Relaxed structures from a DFT study of Ga on P's site at the P core of the 90° Shockley partial in InP (F-43m)

They can include metastable forms and reference structures, such as a clean host or a free molecule. Learned potentials proposed many of the starting structures, and made any amorphous part.

The defect in the dipole's cell (GaIn288P287, charge +2), relaxed in r2SCAN:
576
Lattice="20.4103 -20.5032 0.021 22.9027 20.5032 -0.0398 0 0 16.707" pbc="T T T"
P 11.416 -10.705 0.014
In 8.963 -6.389 0.006
In 30.713 -6.395 0.016
P 37.734 -3.942 0.013
P 8.875 -3.819 0.003
P 30.806 -3.828 0.014
P 19.298 -0.46 -0.001
In 1.131 0.43 -0.001
In 8.268 0.438 0.012
P 36.871 2.919 -0.007
P 22.049 2.982 -0.015
In 24.474 3.862 -0.016
P 31.88 6.301 0.016
P 17.427 6.434 -0.008
P 24.591 6.416 -0.013
In 34.298 7.207 -0.017
In 19.828 7.273 -0.015
In 27.015 7.26 -0.01
P 19.845 9.823 -0.006
P 27.056 9.822 -0.014
In 15.051 10.645 0.014
In 22.243 10.687 -0.018
In 29.48 10.665 -0.003
P 22.196 13.244 -0.022
P 29.454 13.234 -0.023
In 17.424 14.02 -0.009
In 24.6 14.098 -0.028
In 19.678 17.49 -0.023
P 3.562 -0.448 0.055
In 14.623 0.635 0.129
In 31.849 3.703 0.051
P 15.025 13.196 0.073
In 33.201 -3.033 0.307
P 34.044 -0.618 1.048
In 11.911 0.666 1.588
P 36.119 -0.654 1.834
P 12.732 -3.745 1.947
In 12.667 -6.339 2.034
P 30.04 -0.478 2.006
In 25.301 0.457 2.024
P 11.423 3.116 2.002
In 6.765 3.903 2.019
In 9.063 7.307 2.024
In 23.256 17.507 2.05
P 17.635 -17.512 2.089
In 20.042 -16.648 2.093
P 19.918 -14.096 2.09
P 27.092 -14.058 2.069
In 15.026 -13.284 2.097
In 22.32 -13.237 2.087
P 15.036 -10.703 2.09
P 22.29 -10.682 2.084
P 29.452 -10.66 2.072
In 31.861 -9.877 2.078
In 10.215 -9.801 2.105
In 17.462 -9.839 2.092
In 24.687 -9.814 2.084
P 17.516 -7.27 2.096
P 24.726 -7.261 2.081
P 31.852 -7.343 2.081
P 10.23 -7.208 2.094
In 19.942 -6.417 2.088
In 27.123 -6.406 2.081
P 20.085 -3.855 2.093
P 27.228 -3.851 2.07
P 5.239 -3.828 2.097
In 36.563 -3.172 2.128
In 7.659 -2.951 2.124
In 15.247 -2.984 2.056
In 22.51 -2.976 2.079
In 29.621 -3.014 2.096
P 15.754 -0.454 2.134
P 22.872 -0.431 2.07
In 4.8 0.435 2.11
In 18.185 0.433 2.092
In 40.904 0.45 2.064
P 4.412 2.978 2.07
P 18.47 2.978 2.075
P 25.678 2.997 2.067
In 35.542 3.699 2.083
In 20.88 3.849 2.074
In 28.137 3.839 2.079
In 13.797 3.993 2.065
P 35.507 6.297 2.066
P 20.994 6.404 2.076
P 28.229 6.399 2.08
P 13.838 6.513 2.072
In 30.678 7.204 2.108
In 16.253 7.28 2.082
In 23.399 7.276 2.075
P 16.252 9.821 2.097
P 23.439 9.835 2.073
P 30.707 9.792 2.082
In 18.651 10.66 2.084
In 25.851 10.691 2.071
P 18.608 13.208 2.089
P 25.822 13.254 2.063
In 20.994 14.081 2.072
In 28.239 14.108 2.066
P 20.873 16.635 2.063
P 22.896 20.055 2.056
In 34.238 -6.538 2.213
P 7.283 -0.395 2.204
P 33.021 2.883 2.226
P 34.197 -4.007 2.398
In 32.345 0.43 2.672
P 12.201 -0.428 3.916
In 28.816 0.428 4.04
In 37.155 0.425 4.035
In 11.594 -2.95 4.099
P 26.422 -0.432 4.128
P 39.625 -0.442 4.078
P 14.902 2.997 4.131
In 39.301 3.836 4.132
In 10.287 3.99 4.124
P 10.259 6.514 4.12
P 24.469 16.645 4.14
In 19.678 17.522 4.138
P 21.245 -17.52 4.179
In 23.635 -16.65 4.177
P 16.282 -14.11 4.178
P 23.512 -14.101 4.176
In 18.7 -13.251 4.177
In 25.9 -13.239 4.169
P 11.422 -10.699 4.19
P 18.681 -10.691 4.174
P 25.858 -10.692 4.17
In 28.25 -9.855 4.165
In 13.835 -9.793 4.171
In 21.092 -9.834 4.173
P 21.143 -7.275 4.17
P 28.252 -7.318 4.169
P 13.862 -7.203 4.152
In 30.663 -6.579 4.176
In 16.311 -6.385 4.178
In 23.547 -6.402 4.167
In 9.028 -6.293 4.188
P 30.646 -4.06 4.157
P 37.75 -3.925 4.22
P 16.418 -3.813 4.185
P 23.683 -3.847 4.162
P 9.05 -3.677 4.19
In 3.967 -3.001 4.18
In 18.887 -2.983 4.173
In 26.087 -2.978 4.157
P 3.593 -0.452 4.168
P 19.271 -0.439 4.213
In 1.178 0.437 4.159
In 14.636 0.447 4.236
In 21.714 0.439 4.17
P 29.341 2.949 4.178
P 22.054 2.984 4.159
P 36.865 2.963 4.151
P 7.909 3.129 4.151
In 17.31 3.842 4.165
In 24.478 3.863 4.151
P 31.876 6.343 4.232
P 17.403 6.393 4.168
P 24.602 6.423 4.159
In 19.806 7.249 4.165
In 34.31 7.215 4.159
In 12.659 7.319 4.168
In 27.024 7.282 4.161
P 19.837 9.801 4.167
P 27.076 9.849 4.158
P 12.646 9.851 4.166
In 15.062 10.618 4.199
In 22.234 10.674 4.163
In 29.504 10.703 4.163
P 15.047 13.152 4.247
P 22.195 13.23 4.158
P 29.508 13.29 4.151
In 17.421 14.029 4.187
In 24.596 14.089 4.152
In 8.262 0.623 4.336
In 31.84 3.767 4.313
In 32.935 -3.118 4.463
P 32.241 -0.637 5.131
In 10.946 0.638 5.836
P 30.162 -0.625 5.954
P 36.147 -0.506 6.148
P 20.098 -3.853 6.248
In 29.583 -3.117 6.229
P 22.904 -0.435 6.24
In 40.862 0.434 6.163
In 25.317 0.464 6.232
P 25.666 3.006 6.243
P 11.423 3.097 6.202
In 20.878 3.845 6.245
In 13.838 3.898 6.247
In 28.111 3.856 6.234
P 13.83 6.442 6.242
In 9.064 7.304 6.226
In 23.399 7.271 6.246
P 23.438 9.83 6.25
In 25.85 10.682 6.247
P 25.816 13.243 6.24
In 20.999 14.09 6.243
In 28.232 14.089 6.237
P 20.875 16.648 6.224
In 23.258 17.521 6.226
P 22.896 20.071 6.198
P 17.617 -17.521 6.264
In 20.031 -16.66 6.266
P 19.909 -14.105 6.268
P 27.089 -14.054 6.27
In 15.074 -13.236 6.268
In 22.313 -13.247 6.267
P 15.057 -10.668 6.255
P 22.281 -10.691 6.264
P 29.453 -10.66 6.257
In 31.858 -9.86 6.283
In 10.219 -9.796 6.278
In 17.481 -9.824 6.261
In 24.676 -9.823 6.256
P 17.531 -7.262 6.252
P 24.71 -7.271 6.259
P 31.852 -7.323 6.288
P 10.233 -7.204 6.277
In 34.247 -6.528 6.34
In 19.955 -6.411 6.256
In 27.109 -6.436 6.259
In 12.67 -6.332 6.262
P 5.224 -3.852 6.263
P 27.189 -3.886 6.258
P 12.734 -3.734 6.265
In 7.639 -2.975 6.268
In 22.522 -2.977 6.251
In 36.531 -3.049 6.267
In 15.239 -2.932 6.296
P 7.082 -0.451 6.319
In 4.678 0.442 6.274
In 18.075 0.436 6.303
P 4.398 2.99 6.252
P 18.466 2.976 6.253
In 35.646 3.832 6.275
In 6.758 3.907 6.277
P 20.994 6.402 6.252
P 28.222 6.415 6.252
P 35.56 6.392 6.251
In 16.239 7.247 6.263
In 30.658 7.251 6.296
P 16.257 9.787 6.277
P 30.701 9.825 6.262
In 18.653 10.641 6.259
P 18.622 13.188 6.26
P 34.213 -3.988 6.447
P 15.608 -0.384 6.413
P 33.222 2.933 6.406
In 33.857 0.462 6.803
P 10.536 -0.477 8.093
P 26.595 -0.42 8.247
In 29.088 0.445 8.187
In 37.378 0.397 8.182
In 25.893 -13.19 8.346
P 25.877 -10.644 8.346
In 13.843 -9.821 8.35
In 28.275 -9.799 8.34
P 13.895 -7.246 8.326
P 28.308 -7.248 8.348
In 16.334 -6.411 8.345
In 23.548 -6.395 8.349
P 16.477 -3.852 8.338
P 37.737 -3.937 8.329
P 23.69 -3.835 8.344
In 11.282 -2.96 8.27
In 18.923 -2.995 8.342
In 26.095 -2.949 8.34
P 19.327 -0.457 8.324
P 39.772 -0.456 8.286
In 1.157 0.43 8.349
In 21.73 0.443 8.311
P 36.887 2.927 8.346
P 7.933 3.001 8.34
P 22.055 2.988 8.333
P 29.373 2.983 8.295
P 15.002 3.111 8.343
In 39.3 3.844 8.326
In 10.279 3.939 8.319
In 17.38 3.911 8.349
In 24.474 3.87 8.33
P 24.592 6.423 8.338
P 10.253 6.474 8.308
In 34.303 7.23 8.342
In 12.655 7.28 8.334
In 19.838 7.283 8.345
In 27.014 7.265 8.343
P 12.649 9.818 8.341
P 27.054 9.826 8.34
In 22.248 10.694 8.339
P 29.447 13.233 8.336
P 22.202 13.25 8.335
In 17.424 14.021 8.337
In 24.606 14.103 8.33
P 24.483 16.661 8.316
In 19.679 17.495 8.312
P 21.234 -17.523 8.356
In 23.622 -16.651 8.362
P 16.286 -14.101 8.36
P 23.517 -14.095 8.354
In 18.704 -13.243 8.359
P 11.419 -10.688 8.372
P 18.679 -10.682 8.355
In 21.092 -9.825 8.353
P 21.14 -7.264 8.351
In 8.958 -6.401 8.371
In 30.708 -6.416 8.363
P 30.787 -3.854 8.353
P 8.864 -3.838 8.376
In 3.988 -2.988 8.361
P 3.599 -0.44 8.399
In 8.175 0.441 8.436
In 31.863 3.759 8.444
P 31.879 6.343 8.377
P 17.442 6.449 8.353
P 19.853 9.83 8.351
In 15.06 10.607 8.363
In 29.476 10.667 8.354
P 15.043 13.148 8.388
In 33.189 -3.068 8.578
In 14.533 0.603 8.552
P 33.939 -0.625 9.224
In 12.052 0.61 9.825
P 36.008 -0.642 10.097
P 12.758 -3.742 10.288
P 30.028 -0.455 10.343
In 25.328 0.456 10.321
P 17.638 -17.514 10.444
In 20.045 -16.65 10.449
P 19.919 -14.097 10.445
P 27.084 -14.043 10.422
In 15.027 -13.286 10.448
In 22.322 -13.237 10.444
P 15.038 -10.704 10.443
P 22.292 -10.681 10.439
P 29.447 -10.65 10.428
In 31.853 -9.867 10.442
In 17.463 -9.837 10.445
In 24.688 -9.81 10.438
P 17.517 -7.268 10.447
P 24.727 -7.256 10.436
P 31.846 -7.325 10.448
In 19.943 -6.413 10.441
In 27.122 -6.397 10.428
In 12.675 -6.328 10.384
P 20.089 -3.851 10.443
P 27.233 -3.844 10.429
In 36.589 -3.134 10.432
In 22.514 -2.971 10.428
In 29.612 -2.969 10.404
In 15.279 -2.943 10.406
P 22.894 -0.428 10.394
In 18.266 0.426 10.445
In 40.883 0.444 10.393
P 4.393 2.979 10.427
P 11.424 3.049 10.378
P 18.503 2.98 10.43
P 25.687 2.997 10.404
In 35.52 3.697 10.42
In 28.147 3.829 10.409
In 6.741 3.919 10.4
In 20.898 3.855 10.429
In 13.783 3.963 10.399
P 35.507 6.297 10.416
P 21.005 6.409 10.432
P 28.234 6.394 10.422
P 13.842 6.492 10.433
In 9.057 7.315 10.388
In 16.251 7.274 10.442
In 23.407 7.28 10.431
P 23.442 9.837 10.43
P 30.707 9.804 10.441
In 18.649 10.661 10.438
In 25.853 10.692 10.43
P 18.607 13.212 10.438
P 25.823 13.254 10.422
In 20.993 14.087 10.424
In 28.238 14.11 10.428
P 20.867 16.642 10.406
In 23.252 17.513 10.402
P 22.889 20.061 10.395
In 10.218 -9.794 10.467
P 10.238 -7.203 10.455
In 34.265 -6.625 10.52
P 5.237 -3.829 10.46
In 7.653 -2.937 10.498
P 15.896 -0.452 10.453
In 4.792 0.437 10.493
In 30.675 7.22 10.47
P 16.254 9.816 10.461
P 34.261 -4.084 10.616
P 7.241 -0.393 10.624
P 33.028 2.833 10.557
In 32.398 0.324 11.049
P 12.327 -0.438 12.19
In 11.636 -2.905 12.437
P 39.593 -0.442 12.407
In 28.751 0.442 12.37
In 37.1 0.417 12.351
P 21.241 -17.518 12.538
In 23.633 -16.648 12.54
P 16.275 -14.12 12.531
P 23.518 -14.095 12.533
In 18.695 -13.256 12.532
In 25.905 -13.22 12.527
P 11.423 -10.711 12.545
P 18.678 -10.696 12.529
P 25.873 -10.668 12.526
In 13.833 -9.798 12.524
In 21.09 -9.835 12.528
In 28.265 -9.817 12.52
P 21.14 -7.275 12.525
P 28.274 -7.267 12.525
P 13.863 -7.208 12.503
In 30.678 -6.489 12.533
In 16.31 -6.386 12.531
In 23.544 -6.4 12.523
In 9.035 -6.268 12.543
P 30.667 -3.916 12.529
P 37.737 -3.912 12.548
P 16.425 -3.817 12.537
P 23.68 -3.846 12.517
P 9.073 -3.654 12.548
In 3.955 -2.997 12.537
In 18.892 -2.981 12.526
In 26.083 -2.968 12.513
P 3.573 -0.449 12.542
P 26.364 -0.423 12.459
In 1.163 0.437 12.512
In 14.711 0.409 12.517
In 21.765 0.436 12.522
P 14.923 2.977 12.462
P 22.071 2.984 12.513
P 29.329 2.954 12.516
P 36.846 2.953 12.486
P 7.876 3.11 12.496
In 17.313 3.84 12.503
In 39.288 3.824 12.483
In 24.493 3.855 12.501
In 10.252 3.972 12.46
P 17.412 6.394 12.524
P 24.611 6.417 12.511
P 10.257 6.508 12.47
In 34.305 7.2 12.514
In 12.652 7.32 12.512
In 19.811 7.251 12.517
In 27.033 7.274 12.511
P 19.837 9.804 12.521
P 27.081 9.843 12.512
P 12.646 9.856 12.52
In 22.234 10.676 12.517
In 29.506 10.71 12.522
P 22.19 13.233 12.512
P 29.517 13.295 12.508
In 17.42 14.039 12.529
In 24.591 14.09 12.507
P 24.458 16.646 12.495
In 19.671 17.526 12.483
P 19.334 -0.445 12.573
In 31.843 3.736 12.632
P 31.875 6.322 12.577
In 15.062 10.622 12.559
P 15.044 13.163 12.607
In 33.087 -3.411 12.706
In 8.359 0.596 12.736
Ga 32.113 -0.371 13.671
In 10.865 0.626 13.951
P 29.906 -0.499 14.425
In 40.839 0.43 14.503
P 11.429 3.063 14.515
In 13.805 3.899 14.531
P 22.875 20.071 14.547
P 17.606 -17.524 14.617
In 20.022 -16.663 14.622
P 19.908 -14.107 14.622
P 27.092 -14.046 14.627
In 15.05 -13.265 14.62
In 22.313 -13.247 14.621
P 15.045 -10.69 14.608
P 22.285 -10.689 14.618
P 29.459 -10.641 14.608
In 10.218 -9.801 14.63
In 17.47 -9.837 14.615
In 24.681 -9.817 14.613
In 31.86 -9.829 14.627
P 17.524 -7.272 14.607
P 24.717 -7.264 14.614
P 31.858 -7.281 14.636
P 10.235 -7.208 14.626
In 19.948 -6.417 14.612
In 27.113 -6.413 14.622
In 12.67 -6.335 14.611
P 5.22 -3.856 14.612
P 20.091 -3.859 14.606
P 27.205 -3.865 14.613
P 12.738 -3.743 14.613
In 15.236 -2.953 14.646
In 22.516 -2.981 14.607
In 29.583 -3.015 14.643
In 36.597 -3.034 14.637
In 7.627 -2.946 14.608
P 36.26 -0.504 14.553
P 22.899 -0.44 14.618
In 18.116 0.431 14.642
In 25.31 0.463 14.599
P 4.397 2.987 14.612
P 18.467 2.973 14.599
P 25.667 3.002 14.602
In 20.883 3.84 14.597
In 28.113 3.849 14.588
In 35.584 3.753 14.613
In 6.756 3.911 14.604
P 35.538 6.334 14.603
P 13.836 6.443 14.581
P 20.996 6.397 14.604
P 28.224 6.409 14.608
In 30.665 7.233 14.647
In 9.066 7.318 14.564
In 16.238 7.258 14.609
In 23.403 7.264 14.598
P 16.252 9.802 14.641
P 23.438 9.823 14.602
P 30.703 9.812 14.615
In 18.65 10.648 14.609
In 25.85 10.676 14.599
P 18.612 13.196 14.61
P 25.814 13.237 14.592
In 20.991 14.093 14.596
In 28.229 14.089 14.588
P 20.857 16.65 14.578
In 23.243 17.521 14.579
In 34.259 -6.504 14.71
P 7.045 -0.444 14.686
P 15.642 -0.404 14.735
In 4.667 0.434 14.658
P 33.169 2.78 14.718
P 34.245 -3.923 14.841
In 33.944 0.24 15.327
P 10.711 -0.425 16.367
In 11.297 -2.942 16.615
In 37.441 0.404 16.6
In 28.964 0.464 16.615
In 10.287 3.949 16.593
P 10.258 6.482 16.647
P 21.233 -17.521 16.711
In 23.624 -16.651 16.714
P 16.279 -14.104 16.714
P 23.519 -14.094 16.709
In 18.698 -13.247 16.711
In 25.897 -13.191 16.701
P 18.675 -10.686 16.708
P 25.882 -10.643 16.702
In 13.838 -9.829 16.702
In 21.089 -9.829 16.705
In 28.28 -9.793 16.696
P 13.889 -7.251 16.681
P 21.136 -7.269 16.705
P 28.315 -7.239 16.703
In 16.329 -6.42 16.701
In 23.543 -6.4 16.703
P 16.468 -3.857 16.699
P 23.68 -3.842 16.7
In 3.981 -2.99 16.705
In 18.917 -3.004 16.701
In 26.082 -2.954 16.697
P 39.82 -0.459 16.661
P 26.517 -0.419 16.661
In 21.717 0.438 16.688
P 7.952 2.997 16.668
P 29.34 2.986 16.678
P 14.943 3.139 16.677
In 39.286 3.842 16.678
In 17.365 3.893 16.688
In 12.659 7.288 16.664
P 12.651 9.826 16.677
P 24.475 16.656 16.664
